Calculated properties

Formula  Symmetry  System  Method  Remark  Result
Ga1 In2 Zr1  I4/mmm  -  r2SCAN  without LO-TO splitting  highest phonon wavenumber at q = 0 (without LO–TO splitting) 190 cm-1
Ge1 Ni5  C2/m  -  AM05  doubtful: it includes the strain energy of another functional's geometry  E_form -0.21 eV per atom
As1 Fr1 Na2 O4  I4̄2m  -  LDA  without LO-TO splitting  highest phonon wavenumber at q = 0 (without LO–TO splitting) 783 cm-1
O8 Ti3 W1  Immm  -  PBEsol  -  DOS within ~0.4 eV of EF 0.518 states/eV per atom; DOS spin polarization near EF 12.95 %; maximum site-projected spin moment 0.200 Bohr magnetons
Al1 Ni2 Ta1  Fm3̄m  -0.5% biaxial strain parallel to (001)  EAM (force field)  -  lowest ω_opt(Γ) (< 0 if imaginary) 180.7 cm-1
Br1 Cl5 Mn1 Rb2  I4mm  -  r2SCAN  -  me* 0.84 m0
Pt3 Ta1  Pm3̄m  -  SevenNet-l3i5 (machine-learned potential)  -  incompressibility 276 GPa
Al1 Ir2 Sn2  P3̄m1  -  r2SCAN+SOC  -  V/N 18.1 Å³ per atom